Computed values

With LDA, we obtain for copper-site tungsten (W_Cu) (site 2 of 2) in As1 Cu3 Se4 (space group No. 121) (on 1 of 12 sublattice sites) (remark: doubtful: it includes the strain energy of another functional's geometry) a ΔE_sub of 0.95 eV.
Calculations on bromine-site selenium (Se_Br) in Br2 I1 K1 (space group No. 166) (on 1 of 14 sublattice sites) with r2SCAN+rVV10 (remark: doubtful: it includes the strain energy of another functional's geometry) yield a ΔE_sub of 1.92 eV.
Calculations on gold-site silver (Ag_Au) in Au1 Co1 Sn6 (space group No. 148) (on 1 of 4 sublattice sites) with PET-OMat-S (machine-learned potential) yield a ΔE_sub of 0.62 eV.
Calculations on gold-site germanium (Ge_Au) in Au2 Nb1 (space group No. 191) (on 1 of 18 sublattice sites) with TPSS (remark: doubtful: it includes the strain energy of another functional's geometry) yield a ΔE_sub of 0.70 eV.
Calculations on Pt substituting for Ir (4-fold site) in Mg2Ir5CuB2 (space group P4/mbm) (1 in 20) with PBEsol yield a ΔE_sub of -0.20 eV.
With vdW-DF3-opt1, we obtain for silicon-site iridium (Ir_Si) in CaF2-type cobalt disilicide (on 1 of 32 sublattice sites) (remark: doubtful) a ΔE_sub of 0.97 eV.
Calculations on lutetium-site scandium (Sc_Lu) (site 2 of 3) in lutetium(III) telluride (Lu2Te3) (space group No. 148) (on 1 of 12 sublattice sites) with r2SCAN yield a ΔE_sub of 0.31 eV.
Calculations on germanium-site ruthenium (Ru_Ge) in chalcopyrite cadmium germanium arsenide (space group No. 122) (on 1 of 8 sublattice sites) with PBEsol yield a ΔE_sub of 1.11 eV.
Calculations on sulfur-site arsenic (As_S) (next to 2 Hg and 4 Mg) in ordered Mg0.75Hg0.25S (space group No. 65) (on 1 of 16 sublattice sites) with SevenNet-0+D3(BJ) (machine-learned potential) yield a ΔE_sub of 1.94 eV.
Calculations on Ir substituting for Ta in M'-YTaO4 (space group P2/c) (1 in 4) with HSE06 yield a ΔE_sub of 9.37 eV.
With PBEsol, we obtain for silicon-site antimony (Sb_Si) in Co1 Mn2 Si1 (space group No. 47) (on 1 of 8 sublattice sites) a ΔE_sub of 2.35 eV.
Calculations on Ga substituting for Si (site 1 of 2) in Ta2MoSi2C5 (space group P3m1) (1 in 8) with optB86b-vdW (remark: doubtful: it includes the strain energy of another functional's geometry) yield a ΔE_sub of 0.69 eV.